formula, symmetry, method, remark, ΔE_mix vs. Fm-3m TiH2 and Fm-3m NbH2 [meV/atom]
TiNb3H8, "Pm-3m, cubic", PBE, doubtful: it includes the strain energy of another functional's geometry, -1.516